First-principles data

Crystal  Space group  Functional  High-frequency dielectric constant ε_∞  Refraction index  Optical anisotropy Δn  Normal-incidence reflectivity from ε_∞  Electronic polarizability [Å³ per formula unit]
Dy2O2(SO4)  C2/c  HSE  3.39  1.84  0.074  0.088  11.1